DFT results

With r2SCAN+rVV10, we obtain for rhombohedral In3NO3 (space group R-3m, No. 166) a calculated Eg^dir of 0.539 eV. With evGW0@PBEsol, we obtain for YNaSSe (space group Cmm2) (on the lattice of YAgSSe) a calculated Eg^dir of 3.389 eV. Calculations on trigonal Hg3Mg2Se8Zn3 (space group P3m1, No. 156) with B1WC yield a calculated Eg^dir of 0.856 eV. With CAM-B3LYP, we obtain for Sn2GeSe6 (space group R-3) a calculated Eg^dir of 3.617 eV. Calculations on orthorhombic N2OScTa (space group Ima2, No. 46) with DFT-r2SCAN yield a calculated Eg^dir of 1.591 eV. With PBEsol+U, we obtain for hexagonal AuLaO2 (space group P6_3/mmc, No. 194) a calculated Eg^dir of 2.654 eV. With revPBE0, we obtain for monoclinic Al4S3Se3 (space group Cm, No. 8) a calculated Eg^dir of 3.225 eV. Calculations on tetragonal AgAsSc2Se2 (space group I-4m2, No. 119) with DFT-HSE06 yield a calculated Eg^dir of 2.424 eV. With HSE03, we obtain for orthorhombic Cd2HgMgS4 (space group Amm2, No. 38) a calculated Eg^dir of 1.682 eV. Calculations on GaAl5P6 (space group Pmm2) (on the lattice of GaAl5As6) with TASK yield a calculated Eg^dir of 2.694 eV. With HISS, we obtain for orthorhombic calcium peroxide (space group Immm, No. 71) a calculated Eg^dir of 5.973 eV. With optPBE-vdW, we obtain for Ba3Mg2Cu2P4 (space group P-3m1) a calculated Eg^dir of 0.820 eV.